{"formula": "Co2Pt2Ni7", "sg": "C2/m", "xc": "EAM (force field)", "shear modulus (VRH average) [GPa]": 67.23, "Young's modulus (Voigt–Reuss–Hill average) [GPa]": 180.6, "polycrystalline Poisson's ratio ν (Hill average)": 0.343, "speed of sound (longitudinal, polycrystalline) [km s⁻¹]": 4.812, "polycrystalline transverse sound velocity [km s⁻¹]": 2.352, "ΘD (elastic) [K]": 349.3}
{"formula": "Zr3Ni", "sg": "Pm-3n", "xc": "MACE-MPA-0 (machine-learned potential)", "shear modulus (VRH average) [GPa]": 15.81, "Young's modulus (Voigt–Reuss–Hill average) [GPa]": 45.04, "elastic stiffness c11 [GPa]": 138.5, "elastic stiffness c12 [GPa]": 79.80, "elastic stiffness c44 [GPa]": 10.17, "polycrystalline Poisson's ratio ν (Hill average)": 0.424}
{"formula": "Ag5Cu3", "sg": "I4mm", "xc": "PET-OMAD-S (machine-learned potential)", "shear modulus (VRH average) [GPa]": 39.79, "Young's modulus (Voigt–Reuss–Hill average) [GPa]": 108.0, "elastic stiffness c11 [GPa]": 162.1, "elastic stiffness c12 [GPa]": 108.6, "elastic stiffness c13 [GPa]": 111.8, "elastic stiffness c33 [GPa]": 150.1}
{"formula": "Mn2V2O7", "sg": "C2/c", "xc": "PET-OMat-S (machine-learned potential)", "shear modulus (VRH average) [GPa]": 26.68, "Young's modulus (Voigt–Reuss–Hill average) [GPa]": 69.51, "polycrystalline Poisson's ratio ν (Hill average)": 0.303, "speed of sound (longitudinal, polycrystalline) [km s⁻¹]": 5.369, "polycrystalline transverse sound velocity [km s⁻¹]": 2.855, "ΘD (elastic) [K]": 385.7}